DFT results

Calculations on the HF₂⁻-mediated aqueous cleavage, with NH₄⁺, of the Si-Si bond of SiH₂-Si on a cage edge, in a ten-atom silicon cluster model capped with H mimicking a (100) face (associative mechanism, 3 additional explicit waters, preformed etchant complex at 1 mol/L) with LC-ωPBE-D3(BJ)/SMD//B3LYP-D4 (remark: this method missed its lab check; no saddle was found, so a constrained structure stands in for it) yield a Gibbs free energy of TS2 (Si–Si bond cleavage) relative to the separated reactants at 25 °C of 128.9 kJ mol⁻¹.